{"compound": "BaPt2Cu2Au", "space_group": "#66", "method": "PET-OMAD-S (machine-learned potential)", "volume [Å3/atom]": 18}
{"compound": "ZnSnGePBi", "space_group": "#1", "method": "HISS", "volume [Å3/atom]": 25}